Calculated properties

formula	symmetry	system	method	volume [Å3/atom]
LaAgSb2	Imm2	-	r2SCAN+rVV10	26
La1 Pt2 Sb2 Sr1	P$\bar{3}$m1	non-spin-polarized	DFT (r2SCAN)	26